DFT results

According to DFT (r2SCAN), AlB2P2As (P3m1, no. 156) has a calculated E_g of 0.8 eV.
According to DFT (PBEsol), ordered In0.5Al0.5Sb (Pmn21, no. 31) has a calculated E_g of 0.4 eV.
At the B3LYP level, ordered Hg0.5Zn0.5O (P3m1, no. 156) shows a calculated E_g of 0.0 eV.
According to DFT (PBE), SZO (Pm-3m, no. 221) (on the lattice of SrTiO3) has a calculated E_g of 3.6 eV.
At the PBE0@PBE level, InGa5N6 (Cm) (+3% uniaxial strain along [100]) shows a calculated E_g of 2.9 eV.
According to DFT (PBE), BST50 (Fm-3m, no. 225) (+3% biaxial strain in the (001) plane) has a calculated E_g of 1.6 eV. Experiment gives Ba0.5Sr0.5TiO3 (alloy, Pm-3m) an optical gap of 3.96 eV (film).
According to GW (G₀W₀@PBE), γ-cuprous bromide (F-43m, no. 216) has a calculated E_g of 1.3 eV. In the lab, it shows a band gap of 3.1 eV (zincblende).
At the HSE06@PBE level, a sheet of Ga3P2N shows a calculated E_g of 2.2 eV.
At the DFT (r2SCAN) level, MoSiC2 (P3m1, no. 156) (+2.4% biaxial strain in the (0001) plane) shows a calculated E_g of 0.0 eV.
At the PBE0@PBE level, SnC3O8 (P3m1, no. 156) shows a calculated E_g of 3.9 eV.
At the PBE0@PBE level, ordered In0.5Ga0.5Se (R3m, no. 160) (remark: doubtful: the step to a band edge, which was taken from another method's bands, may not hold here) shows a calculated E_g of 1.6 eV.
According to DFT (PBE), Pb2ZrHfO6 (P4mm) has a calculated E_g of 2.3 eV.